formula; system; theory; remark; result
the reaction cyclo[CCCHCHCH]* → CCHCHCHC* on Ir(100); -; harmonic transition-state theory on rev-vdW-DF2; this method missed its lab check on barriers; "log10 of the forward rate constant in s⁻¹ (200 °C) 4.6; log10 of the forward rate constant in s⁻¹ (300 °C) 6.3; log10 of the forward rate constant in s⁻¹ (400 °C) 7.5; log10 of the backward rate constant in s⁻¹ (300 °C) 2.7"
loss of one H atom from adsorbed N₂H₄ to the Ru(0001) surface, leaving NH₂NH* and H*, at an oxygen precoverage of 5.9 atoms per nm²; 1.02 nm² cell; harmonic transition-state theory on RPBE//rev-vdW-DF2; -; "log10 of the forward rate constant in s⁻¹ (200 °C) 3.5; log10 of the forward rate constant in s⁻¹ (300 °C) 5.2; log10 of the forward rate constant in s⁻¹ (400 °C) 6.4; log10 of the backward rate constant in s⁻¹ (300 °C, per site at unit coverages) 3.9"